| formula | symmetry | method | B0 [GPa] |
|---|---|---|---|
| O8Sb2ScY | I-4m2 | DFT (PBEsol) | 137 |
| Zr3C2N | P-3m1 | HSE06 hybrid DFT | 249 |
| CaIn2PbI3Br3 | P1 | HSE06 hybrid DFT | 13 |
| SeSr3Te2 | P-3m1 | DFT (PBEsol) | 39 |